Simulation summary

* monoclinic Zr3W3C5 (No. 8), +2% biaxial strain in the (001) plane: PET-MAD-S 1.6 (machine-learned potential) cell volume per atom 13 Å³ per atom
* half-Heusler LiInGe (F-43m): DFT-PBEsol cell volume per atom 21 Å³ per atom
* hexagonal InGaS3 (No. 169): PET-MAD-S 1.6 (machine-learned potential) cell volume per atom 24 Å³ per atom
* Ni7Zn3 (C2/m), spins alternating (010) planes: DFT-PBEsol (remark: doubtful: a label or description may not fit the structure that was computed) cell volume per atom 11 Å³ per atom